Task: estimate the GGA-PBEsol result for cobalt replacing scandium (Co_{Sc}) in discandium carbide (space group P3̄m1) (site fraction 1/18).
Answer: energy of substitution 1.33 eV

Task: estimate the r²SCAN result for SnZnCu₂Se₃Te (space group Cm).
Answer: unit cell dimension a 8.232 angstrom, b-axis lattice constant 8.172 angstrom and c-axis length 7.110 angstrom

Q: What does vdW-DF-cx give for Hf₂Zr₄TiN₇ (hafnium zirconium titanium nitride) (space group Cm)?
A: The density of states within about 0.4 eV of the Fermi energy is 0.338 states/eV per atom.

Task: estimate the DSH result for nitrogen replacing oxygen (N_{O}) in BaH₄O₂Br₂ (space group C2/c) (site fraction 1/16).
Answer: computed max. energy gap near E_F 5.358 eV, computed gap between the highest occupied and lowest unoccupied levels 5.358 eV and net spin magnetisation per cell 1 Bohr magnetons

Task: estimate the PET-MAD-S 1.6 (machine-learned potential) result for Cd₂Pb₄Te₃Se₃ (space group C2).
Answer: ΔH_f -0.56 eV/atom

Q: What does GGA-PBEsol give for a neutral Si vacancy in CaCo2SiP (space group I4mm) (25-atom cell, from the pure elements)?
A: The defect formation energy is 3.06 eV.

Q: What does SCAN+rVV10 give for a film with its surfaces parallel to the (001) planes of NiGaO₃ (nickel gallium oxide) (~9 Å thick ({0001} of the parent hexagonal lattice))?
A: The net spin moment is 0.20 μB per atom.

Q: What does r²SCAN give for a neutral vacant vanadium site (Va_{V}) in Nb₄VN₅ (niobium vanadium nitride) (space group P6̄m2) (supercell of 40 atoms)?
A: The average outward displacement of the defect's nearest neighbors is 0.116 angstrom and the largest displacement magnitude among host-lattice atoms is 0.150 angstrom.

Q: What does SevenNet-0 (machine-learned potential) give for PtSc₆SeS (space group P6̄)?
A: The average volume per atom is 19.4 Å³ per atom.

Q: What does HISS give for a neutral vacant indium site (Va_{In}) in InZr₄SiC₂ (space group P6̄m2) (supercell of 32 atoms)?
A: The density of states within about 0.4 eV of the Fermi energy is 0.342 states/eV per atom.

Q: What does r²SCAN give for As substituting for Ge in PdNiGe (space group P4/nmm) (1 in 8)?
A: The density of states within about 0.4 eV of the Fermi energy is 0.308 states/eV per atom.

Task: estimate the r2SCAN+D3(BJ) result for TiP₂O₆F₂ (space group P3̄m1).
Answer: average volume per atom 12.6 Å³ per atom

Q: What does WC give for the (010) face of Sc₂InN₃ (scandium indium nitride) (space group Pmmn) (9.1 Å thick) (remark: doubtful: it includes the strain energy of another functional's geometry)?
A: The E_surf is 1.20 J m-2.

Q: What does LDA give for sulfur replacing antimony (S_{Sb}) (site 3 of 3) in In₆AsSb₅ (space group P1̄) (site fraction 1/10) (remark: doubtful: it includes the strain energy of another functional's geometry)?
A: The energy of substitution is -1.16 eV.

Task: estimate the HSE result for ScSb₃Se₄Te₂ (space group Cm).
Answer: computed smallest valence-to-conduction band gap at the same k-point 1.264 eV

Task: estimate the HSE result for the (100) face of SnGe₃ (tin germanide) (space group C2) (4.2-Å-thick slab passivated with hydrogen).
Answer: computed energy band gap 2.34 eV

Q: What does LDA give for AlB2N2P (space group P3m1) (remark: doubtful: the k-mesh, or the interpolation on it, may be too coarse)?
A: The density of states within about 0.4 eV of the Fermi energy is 0.068 states/eV per atom.

Task: estimate the r²SCAN result for V2Mo5 (space group C2/m).
Answer: average volume per atom 14.9 Å³ per atom

Q: What does PET-OMAD-S (machine-learned potential) give for the (112̄0) face of Hf₄SbAsP₂ (space group P6̄m2) (7.4 Å thick)?
A: The E_surf is 1.72 J m-2.

Q: What does GGA-PBEsol give for the (112̄0) face of ScRu₂CoGa₄ intermetallic (space group R3̄m) (10.6 Å thick)?
A: The E_surf is 1.61 J m-2.

Q: What does HSE give for calcium replacing manganese (Ca_{Mn}) in Heusler Co₂MnSi (space group Fm3̄m) (site fraction 1/8)?
A: The density of states within about 0.4 eV of the Fermi energy is 0.330 states/eV per atom, the spin polarisation of the electronic states near the Fermi level is 9.74 %, the net spin magnetisation per cell is 35.8 Bohr magnetons and the largest local spin magnetic moment μ_spin is 3.535 Bohr magnetons.

Task: estimate the r2SCAN+D3(BJ)-ATM result for a neutral yttrium antisite on the palladium site (Y_{Pd}) (site 3 of 4) in YNb₂Pd₉ intermetallic (space group I4/mmm) (supercell of 24 atoms).
Answer: density of states within about 0.4 eV of the Fermi energy 0.469 states/eV per atom

Q: What does LDA give for the (100) face of IrRh₃ intermetallic (space group I4/mmm) (3.8 Å thick)?
A: The work function φ is 5.49 eV.

Q: What does GGA-PBEsol give for the (0001) surface of Pd8AuSn6 (space group R-3) (10.9 Å film) (remark: doubtful)?
A: The density of states within about 0.2 eV of the Fermi energy is 0.413 states/eV per atom.